Simulation summary

Q: What does r2SCAN with semicore states give for an In atom (bonded to 5 O at 2.05 to 2.24 Å) in amorphous InGaZnO4 (defect-free, quenched sample 1) (remark: such values missed their lab check, which had only other elements; a learned potential made the glass)?
A: The quadrupole coupling C_Q of ¹¹⁵In is 287 MHz.